First-principles data

We ran r2SCAN+SOC on Al_Pb in tetragonal CaPb4S5 [I4/m] (1 in every 12 substituted) (remark: doubtful: it includes the strain energy of another functional's geometry) and found that its substitution energy is -0.2 eV.

When Cr substituting for Fe in LiFePO4 [Cmcm] (1 in 4) is calculated with DFT-r2SCAN (remark: doubtful: the reference from which the result counts may be unsound), the substitution energy is -0.9 eV.

When Br substituting for O in α-SnO [P4/nmm] (1 in 16) is calculated with OFR2 (remark: doubtful: it includes the strain energy of another functional's geometry), the substitution energy is 3.8 eV.

We ran SCAN+rVV10 on W_Sc in cubic ScCo [Pm-3m] (1 in every 16 substituted) (remark: doubtful: it includes the strain energy of another functional's geometry) and found that its substitution energy is 0.5 eV.

When Mo_Ta in monoclinic barium metatantalate [C2/m] (1 in every 12 substituted) is calculated with DFT-HSE06, the substitution energy is 4.0 eV.

When Mo_Sc (site 2 of 2) in monoclinic Sc6PTe3Se2 [C2/m] (1 in every 18 substituted) is calculated with DFT-HSE06, the substitution energy is 3.5 eV.

When S_As in tetragonal Ga4PAs2Sb [P-4m2] (1 in every 8 substituted) is calculated with DFT-r2SCAN (remark: doubtful), the substitution energy is 0.5 eV.

When As_Bi in tetragonal La3CoBi [I4/mcm] (1 in every 6 substituted) is calculated with DFT-PBEsol, the substitution energy is 0.1 eV.

When Ge_Si in orthorhombic strontium metasilicate [Pna21] (1 in every 8 substituted) is calculated with r2SCAN+rVV10, the substitution energy is 3.8 eV.

We ran DFT-HSE06 on Ag_Pt in L11 PtCu (1 in every 16 substituted) and found that its substitution energy is 0.9 eV.

When Ni_Co in cubic NbIrCo4 [F-43m] (1 in every 16 substituted) is calculated with DFT-HSE06 (remark: doubtful: the run may have ended in a false, metastable or unconverged electronic or spin state), the substitution energy is -0.7 eV.

When Ca_Sc in rocksalt scandium(III) nitride (1 in every 27 substituted) is calculated with DFT-HSE06, the substitution energy is 4.4 eV.

We ran DFT (LDA) on Pd_Sb in permingeatite (Cu3SbSe4) (1 in every 4 substituted) (remark: doubtful: it includes the strain energy of another functional's geometry) and found that its substitution energy is 0.4 eV.

We ran MACE-MPA-0 (machine-learned potential) on Sb_As (site 2 of 3) in tetragonal Sr2MnCu3As4 [P-4m2] (1 in every 16 substituted) (remark: not the ground state) and found that its substitution energy is 0.5 eV.

We ran mBEEF on Gd_Th in monoclinic Rb2CaThSe4 [P2/m] (1 in every 4 substituted) (remark: doubtful: it includes the strain energy of another functional's geometry) and found that its substitution energy is 1.7 eV.

When Ga_Al in orthorhombic Ru3Al2B2 [Cmmm] (1 in every 10 substituted) is calculated with MS-B86bl (remark: doubtful: it includes the strain energy of another functional's geometry), the substitution energy is 0.9 eV.